Within DFT-PBE, Pb2HfZrO6 in Fm-3m (lattice fixed to that of Pb2HfTiO6) is found to have a reciprocal of the direction-averaged inverse hole effective mass of 0.403 m_e.

Within r2SCAN+D3(BJ), H12CuGeN2O6 in P-1 is found to have a reciprocal of the direction-averaged inverse hole effective mass of 2.148 m_e and a largest atomic spin magnetic moment of 0.644 μB.

Within DFT-PBE, Pb2AlNbO6 in P4/mmm is found to have a reciprocal of the direction-averaged inverse hole effective mass of 0.452 m_e.

Within GFN1-xTB (tight binding), Si5GeN8 in Cc (biaxially strained by -1% in the (001) plane) is found to have a reciprocal of the direction-averaged inverse hole effective mass of 2.447 m_e, a strain-induced change in total energy of 2.377 meV per atom and an average in-plane stress (tensile positive) of -3.314 GPa.

LuYAl2O6 in P4/mmm (lattice fixed to that of LaYAl2O6) was studied in DFT-PBEsol, where its reciprocal of the direction-averaged inverse hole effective mass equals 0.739 m_e.

YGaAl2N4 in C2/m (+1% uniaxial strain along [100], other dimensions held) was studied in DFT (LDA), where its reciprocal of the direction-averaged inverse hole effective mass equals 0.476 m_e, its strain-induced change in total energy equals 1.470 meV per atom and its stress along the uniaxial loading direction (positive for tension) equals 4.717 GPa.

Within DFT (r2SCAN), Ba2InNbO6 in P4/mmm (remark: doubtful) is found to have a reciprocal of the direction-averaged inverse hole effective mass of 0.627 m_e.

LaLuAl2O6 in P4/mmm was studied in DFT-PBE (remark: doubtful), where its reciprocal of the direction-averaged inverse hole effective mass equals 0.874 m_e.

WMo3Te8 in Pmm2 was studied in DFT-PBE (remark: doubtful), where its reciprocal of the direction-averaged inverse hole effective mass equals 1.257 m_e.

gamma-GaSe in R3m (+1% biaxial strain in the (0001) plane) was studied in PBE+D3(BJ), where its reciprocal of the direction-averaged inverse hole effective mass equals 0.167 m_e, its strain-induced change in total energy equals 1.427 meV per atom and its average in-plane stress (tensile positive) equals 1.042 GPa. In the lab, GaSe (phase not stated) shows a hole mass of 0.5 m_e (density-of-states, approximate value, p-type, Hall constant).

Al2O3 in R-3 (biaxially strained by -1.5% in the (0001) plane) was studied in DFT-PBEsol, where its reciprocal of the direction-averaged inverse hole effective mass equals 1.792 m_e, its strain-induced change in total energy equals 6.935 meV per atom and its average in-plane stress (tensile positive) equals -8.367 GPa.

Ba2SnO4 in Pnma was studied in DFT-PBEsol, where its reciprocal of the direction-averaged inverse hole effective mass equals 1.319 m_e.

Zn5S4Se in I-4m2 (+2.4% biaxial strain in (001), no Poisson relaxation) was studied in DFT (r2SCAN), where its reciprocal of the direction-averaged inverse hole effective mass equals 0.385 m_e, its strain-induced change in total energy equals 10.96 meV per atom and its average in-plane stress (tensile positive) equals 3.587 GPa.

Within DFT (LDA), InAl3B2N6 in P3m1 is found to have a reciprocal of the direction-averaged inverse hole effective mass of 0.720 m_e.

Within DFT-PBE, NaLaTi2O6 in P4/mmm (remark: doubtful) is found to have a reciprocal of the direction-averaged inverse hole effective mass of 1.220 m_e.

WMo3O12 in Pm (ε_[100] = +2.4%, uniaxial) was studied in r2SCAN+rVV10, where its reciprocal of the direction-averaged inverse hole effective mass equals 1.801 m_e.

KBiSn2O6 in Amm2 was studied in DFT-PBE, where its reciprocal of the direction-averaged inverse hole effective mass equals 1.614 m_e.

LiBiO3 in R-3c (lattice fixed to that of LiNbO3) was studied in DFT (LDA) (remark: doubtful), where its reciprocal of the direction-averaged inverse hole effective mass equals 0.906 m_e.

Within SCAN, Ti3N2O3 in Cmc21 (biaxially strained by +2.4% in the (001) plane) is found to have a reciprocal of the direction-averaged inverse hole effective mass of 1.666 m_e.

Within DFT (r2SCAN), Lu2YSc3O9 in P3m1 (biaxially strained by +1.5% in the (0001) plane) is found to have a reciprocal of the direction-averaged inverse hole effective mass of 1.015 m_e, a strain-induced change in total energy of 4.850 meV per atom and an average in-plane stress (tensile positive) of 4.383 GPa.

Within GLLB-SC, GeSi2C3 in P63mc is found to have a reciprocal of the direction-averaged inverse hole effective mass of 0.654 m_e.

SiC in P-6m2 (ε_[1-100] = -2%, uniaxial) was studied in r2SCAN+rVV10 (remark: doubtful), where its reciprocal of the direction-averaged inverse hole effective mass equals 0.767 m_e. Measurements on unstrained SiC (6H, P63mc) find a hole mass of 1 m_e (single overall value).

Within DFT-PBEsol, AlCdInO4 in R3m is found to have a reciprocal of the direction-averaged inverse hole effective mass of 2.610 m_e.

Cs2AlGaS4 in C2 (biaxially strained by -1.2% in the (001) plane) was studied in DFT-PBEsol, where its reciprocal of the direction-averaged inverse hole effective mass equals 1.873 m_e, its strain-induced change in total energy equals 1.213 meV per atom and its average in-plane stress (tensile positive) equals -0.385 GPa.